{"compound": "AgBi2Se3Cl", "space_group": "P21/m", "method": "r2SCAN+rVV10", "Bi–Se nearest-neighbor distance [Å]": 2.72, "Ag–Se nearest-neighbor distance [Å]": 2.77, "Bi–Cl nearest-neighbor distance [Å]": 3.00}
{"compound": "BiHfNbO6", "space_group": "P42nm", "method": "r2SCAN", "incompressibility [GPa]": 187}
{"compound": "La2IrAl3", "space_group": "P63/mmc", "method": "r2SCAN", "incompressibility [GPa]": 80}
{"compound": "Ti2MoCo", "space_group": "Fm-3m", "method": "r2SCAN", "unscreened plasma energy of the conduction electrons [eV]": 5.14, "energy of the lowest plasmon mode [eV]": 10.40, "opaque-surface solar absorptance α_sol [%]": 37, "daylight transmittance of a 10 nm film [%]": 13, "mean imaginary dielectric constant ε₂ due to interband transitions at wavelengths of 800 to 2500 nm": 46}
{"compound": "La4Co3RuSi4", "space_group": "P-4m2", "method": "r2SCAN", "Drude plasma energy ħΩ_p [eV]": 1.94, "root-mean-square Fermi velocity [×10⁵ m/s]": 2.97, "bulk resistivity × electron mean free path [×10⁻¹⁶ Ω m²]": 42.0, "min. plasma freq. [eV]": 1.60, "maximum Drude plasma frequency [eV]": 2.09, "ρλ along the most favorable axis [×10⁻¹⁶ Ω m²]": 35.3}
{"compound": "CoNSe", "space_group": "C2/m", "method": "r2SCAN+rVV10", "occupation n_3d per Co atom": 7.7, "centroid of the occupied Co 3d PDOS (EF = 0) [eV]": -2.55, "occupation n_2p per N atom": 3.0, "centroid of the occupied N 2p PDOS (EF = 0) [eV]": -7.14, "occupation n_4p per Se atom": 4.5, "centroid of the occupied Se 4p PDOS (EF = 0) [eV]": -3.94}
{"compound": "Rb3As", "space_group": "P63/mmc", "method": "r2SCAN+rVV10", "incompressibility [GPa]": 13}
{"compound": "Cr3C2", "space_group": "Pnma", "method": "r2SCAN", "occupation n_3d per Cr atom": 5.0, "centroid of the occupied Cr 3d PDOS (EF = 0) [eV]": -2.94, "occupation n_2p per C atom": 3.3, "centroid of the occupied C 2p PDOS (EF = 0) [eV]": -4.88}
{"compound": "Hf3Co6Al2", "space_group": "Im-3m", "method": "r2SCAN+SOC", "Hf orbital magnetic moment (spin quantization axis along a) [μB]": -0.024, "Co orbital magnetic moment (spin quantization axis along a) [μB]": 0.068}
{"compound": "Ag5Br4F", "space_group": "R3m", "method": "r2SCAN+rVV10", "occupation n_4d per Ag atom": 9.9, "silver 4d band centre (filled states only, valence band top at zero) [eV]": -2.63, "occupation n_4p per Br atom": 5.5, "bromine 4p band centre (filled states only, valence band top at zero) [eV]": -3.21, "occupation n_2p per F atom": 5.7, "fluorine 2p band centre (filled states only, valence band top at zero) [eV]": -4.16}
{"compound": "Mg3PtGa3Si2", "space_group": "P-62m", "method": "r2SCAN", "Re εr at 633 nm wavelength": 12, "ε″(633 nm)": 36}
{"compound": "Na2ZnGe", "space_group": "Cmcm", "method": "r2SCAN", "Drude plasma energy ħΩ_p [eV]": 0.73, "root-mean-square Fermi velocity [×10⁵ m/s]": 2.81, "bulk resistivity × electron mean free path [×10⁻¹⁶ Ω m²]": 273, "min. plasma freq. [eV]": 0.43, "maximum Drude plasma frequency [eV]": 0.94, "ρλ along the most favorable axis [×10⁻¹⁶ Ω m²]": 172}
{"compound": "NaUCl6", "space_group": "C2/m", "method": "r2SCAN+rVV10", "Bader volume averaged over Na sites [Å3]": 9.3, "Bader volume averaged over U sites [Å3]": 17.2, "Bader volume averaged over Cl sites [Å3]": 33.1}
{"compound": "Rb2Tl2PtO6", "space_group": "C2/m", "method": "r2SCAN", "occupation n_5d per Pt atom": 7.6, "platinum 5d band centre (filled states only, valence band top at zero) [eV]": -3.49, "occupation n_2p per O atom": 4.9, "oxygen 2p band centre (filled states only, valence band top at zero) [eV]": -2.72}
{"compound": "Fr2SeCl4", "space_group": "I4/mmm", "method": "r2SCAN+rVV10 shifted to the HSE06 gap", "ordinary refractive index at 589 nm": 1.98, "refractive index along the c axis at 589 nm": 1.62}
{"compound": "Rb(H2SO4)(HSO4)", "space_group": "P21/c", "method": "r2SCAN shifted to the HSE06 gap", "direct optical absorption onset E_onset at 1 μm⁻¹ [eV]": 8.97, "theoretical absorption edge offset above Eg [eV]": 1.24, "direct optical absorption onset E_onset at 10 μm⁻¹ [eV]": 9.80, "α_direct at λ = 589 nm [per μm]": 0.00, "ideal solar conversion efficiency of a 0.5 micron thick PV cell without phonon-assisted absorption [%]": 0.0}